the reaction cyclo[C(C(CH2)2)CH(O)CHC(C)CHCH]* + O* → cyclo[C(C(CH)(CH2))CH(O)CHC(C)CHCH]* + OH* on Ru(0001) was studied in RPBE//rev-vdW-DF2, where its transition-state energy relative to the separately adsorbed reactants equals 2.01 eV.

Within optB88-vdW//rev-vdW-DF2, the surface step CH2CHO* + O* → CH2CO* + OH* on the (110) face of molybdenum (remark: the same calculation in rev-vdW-DF2 missed its lab check) is found to have a transition-state energy relative to the separately adsorbed reactants of 1.66 eV.

Within rev-vdW-DF2, the reaction N2H4* + Cl* → NH2NH* + HCl* on Rh(111) precovered with 4.0 Cl per nm² (1.01 nm² cell) (remark: this method missed its lab check on clean surfaces' barriers) is found to have a transition-state energy relative to the separately adsorbed reactants of 1.31 eV and a TS energy shift, covered minus clean surface, gas-referenced of 0.09 eV.

Within r2SCAN+rVV10//rev-vdW-DF2, the reaction Ir(C2H4)2(acac)* + O* → Ir(CH3C(O)CC(CH3)O)(C2H4)2* + OH* on Ir(211) (acac: acetylacetonate) (remark: the same calculation in rev-vdW-DF2 missed its lab check) is found to have a transition-state energy relative to the separately adsorbed reactants of 1.80 eV.